First-principles data

Task: estimate the DFT-PBEsol result for CoNiAl₂ (Pmc2₁, no. 26).
Answer: lowest optical-branch frequency at the BZ center (negative for an imaginary mode) 70.00 cm⁻¹